First-principles data

1. α-Al2O3 (R-3c), Be_Al: the study of a defect (r2SCAN, against HSE06's band edges, with one trapped carrier's self-interaction removed) E_form (mid-gap Fermi level, growth conditions favoring the defect) 0.34 eV
2. BaSiO3 (R-3m), Ag_i: the study of a defect (r2SCAN, against HSE06's band edges) E_form (mid-gap Fermi level, growth conditions favoring the defect) 6.33 eV
3. BeZnGe2As4 (I-42m), Be_i: the study of a defect (r2SCAN, against HSE06's band edges) E_form (mid-gap Fermi level, growth conditions favoring the defect) 1.71 eV, formation energy of the interstitial with the Fermi level at midgap, referenced to the pure element 1.56 eV
4. PdGeS3 (C2/m), Sn on S's site: the study of a defect (r2SCAN+rVV10, against HSE06's band edges) E_form (mid-gap Fermi level, growth conditions favoring the defect) 2.18 eV
5. HgZn3S4 (Pmn21), As on S's site: the study of a defect (r2SCAN, against HSE06's band edges) E_form (mid-gap Fermi level, growth conditions favoring the defect) 1.56 eV
6. Ba6Ge2O (P2_1/c), Br_i: the study of a defect (r2SCAN, against HSE06's band edges) E_form (mid-gap Fermi level, growth conditions favoring the defect) 0.41 eV, formation energy of the interstitial with the Fermi level at midgap, referenced to the pure element -3.58 eV
7. Y6MoO12 (R-3), Ca_Y: the study of a defect (r2SCAN, against HSE06's band edges, with one trapped carrier's self-interaction removed) E_form (mid-gap Fermi level, growth conditions favoring the defect) 1.22 eV, mid-gap defect formation energy minimised over sites and allowed chemical potentials 1.22 eV
8. YTa3N6 (P21/m), interstitial Fe: the study of a defect (r2SCAN, against HSE06's band edges) E_form (mid-gap Fermi level, growth conditions favoring the defect) 1.24 eV, formation energy of the interstitial with the Fermi level at midgap, referenced to the pure element 0.94 eV
9. BaTi4(PO4)6 (R-3), Na on Ba's site: the study of a defect (r2SCAN, against HSE06's band edges, with one trapped carrier's self-interaction removed) E_form (mid-gap Fermi level, growth conditions favoring the defect) 0.21 eV
10. Ag2S3 (Fdd2), Sn_S: the study of a defect (r2SCAN+rVV10, against HSE06's band edges) E_form (mid-gap Fermi level, growth conditions favoring the defect) 0.99 eV
11. pseudobrookite-type Al2TiO5, Ru_Ti: the study of a defect (r2SCAN, against HSE06's band edges) E_form (mid-gap Fermi level, growth conditions favoring the defect) 1.27 eV, mid-gap defect formation energy minimised over sites and allowed chemical potentials 1.27 eV
12. Bi2Si2O7 (C2/m), Al_i: the study of a defect (r2SCAN, against HSE06's band edges) E_form (mid-gap Fermi level, growth conditions favoring the defect) 1.68 eV, formation energy of the interstitial with the Fermi level at midgap, referenced to the pure element -3.06 eV
13. c-Zr3N4, H_i: the study of a defect (r2SCAN, against HSE06's band edges) E_form (mid-gap Fermi level, growth conditions favoring the defect) 1.40 eV
14. Sc2O3 (R-3c), V on Sc's site: the study of a defect (r2SCAN, against HSE06's band edges) E_form (mid-gap Fermi level, growth conditions favoring the defect) 0.42 eV
15. LuBi3O6 (R-3), Cl_i: the study of a defect (r2SCAN, against HSE06's band edges) E_form (mid-gap Fermi level, growth conditions favoring the defect) 1.76 eV, formation energy of the interstitial with the Fermi level at midgap, referenced to the pure element -0.40 eV
16. In2AlP3 (I-4m2), Ca_In: the study of a defect (r2SCAN, against HSE06's band edges, with one trapped carrier's self-interaction removed) E_form (mid-gap Fermi level, growth conditions favoring the defect) 1.51 eV, mid-gap defect formation energy minimised over sites and allowed chemical potentials 1.51 eV